Sr2RuIO6 (space group P-1, No. 2) | r²SCAN+rVV10 | volume: 15 Å3/atom